Calculations on a Si atom (bonded to H and 3 C) of intact adsorbed SiHMe3 on dehydrated a-SiO2 surface carrying free OH groups (1.4 per nm²) alongside strained, exposed Si atoms (surface concentration Γ = 0.69 nm⁻²) with r2SCAN on r2SCAN+rVV10 geometries (remark: one small patch, and a learned potential made the glass; the surface is metastable, as it has a lower form; at best metastable, as a reacted form is lower) yield a Bader charge on Si in the ground state of 2.75 e, a Bader charge on Si in the core-hole state, including the charge of the hole of 1.75 e and a core-hole-induced increase in the adsorbate's Bader electron count (overestimates CT) of 0.13.
With r2SCAN on r2SCAN+rVV10 geometries, we obtain for a surface Si atom (bonded to 3 Si, and to Si of the adsorbate; 1.1 Å below the adsorbate-free surface's top heavy atom) beside reacted SiCl2 (inserted into a surface Si-Si bond) on (2×1)-reconstructed Si(100) surface with each dimer atom capped by one H (surface concentration Γ = 0.85 nm⁻²) (remark: other products may be lower) a Bader charge on Si in the ground state of -0.05 e and a Bader charge on Si in the core-hole state, including the charge of the hole of -1.50 e.